DFT results

formula	space group	system	theory	result
monoclinic MnIr2Te6(001)	C2/m	terminated by a half-occupied layer of Mn, with Te beneath	DFT-r2SCAN	outer atoms move out from slab middle (Mn) -2.40 Å
orthorhombic TiRu3O8(110)	Immm	terminated by a half-occupied layer of Ti, with O beneath	DFT-r2SCAN	outer atoms move out from slab middle (Ti) -0.45 Å